First-principles data

formula, space group, theory, volume [Å³ per atom]
LiV4OF15, Amm2, r2SCAN+U+rVV10, 11.2